formula	symmetry	case	method	enthalpy of solution of Cr [eV]	chromium solution energy E_sol at saturation [eV]	Cr impurity relaxation volume Ω_rel [Å^3]
Ta3W	Immm	dilute Cr solute	r2SCAN meta-GGA	0.47	0.47	-3.8